Within r2SCAN+rVV10, Ca2PbSiO4I2 in P-1 is found to have a formation energy per atom of -2.5 eV atom⁻¹. Within r2SCAN+U, ZrNb2V2O6 in Cmcm is found to have a theoretical density of 6.34 g/cc. Within hybrid DFT (HSE06), ordered Ga0.5Al0.5N in Pmn2_1 is found to have a theoretical electronic band gap of 4.1 eV. HfAs2S2 in R-3m was studied in r2SCAN+rVV10, where its theoretical density equals 5.43 g/cc and its cohesive energy per atom equals 4.87 eV atom⁻¹. Within G0W0@r2SCAN, LuTe2 in P-3m1 is found to have an inelastic lifetime τ of 2 eV electrons in the G0W0 approximation of 16.0 fs, an electron inelastic mean free path λ at 2 eV in the G0W0 approximation of 6.3 nm, an electron inelastic mean free path λ at 5 eV in the G0W0 approximation of 1.3 nm, a quasihole lifetime at 2 eV from one-shot GW of 1.0 fs and an inelastic mean free path (IMFP) of 2 eV holes from G₀W₀ of 0.5 nm. Within Boltzmann equation in r2SCAN, with Ga's mass set to 27, ZnGa2GeN4 in Pmn2_1 (temperature: 300, mass of: Ga, mass: 27.0) is found to have a relative coherence contribution to the lattice thermal conductivity at 300 K (BTE, r2SCAN, one element's mass changed) of 0.24 %, a four-phonon scattering fraction for heat-carrying modes at 300 K from the Boltzmann transport equation with r2SCAN and an altered atomic mass for one element of 2.8 %, a phonon MFP at 50% κL accumulation at 300 K from the r2SCAN BTE with the atomic mass of one element modified of 693.0 nm, a κL along a at 300 K (BTE, r2SCAN, one element's mass modified) of 72.76 W m⁻¹ K⁻¹, a κL along b at 300 K (r2SCAN, phonon BTE, modified mass for one element) of 63.25 W m⁻¹ K⁻¹ and a r²SCAN Boltzmann transport lattice thermal conductivity κ_lat along c at 300 K with an artificial mass for one element of 75.79 W m⁻¹ K⁻¹. MgPtO3 in R-3 was studied in DFT (r2SCAN), where its theoretical density equals 8.25 g/cc, its E_compound − E_competing phases equals 18 meV/atom and its cohesive energy per atom equals 4.76 eV atom⁻¹. Si3BC3N in R3m was studied in DFT (r2SCAN), where its reflectivity at 58.4 nm (TDDFT) equals 36.1 %, its reflectivity at 30.4 nm (TDDFT) equals 0.97 %, its attenuation length at a wavelength of 58.4 nm from time-dependent DFT equals 7.8 nm and its attenuation length at a wavelength of 30.4 nm from time-dependent DFT equals 39.8 nm.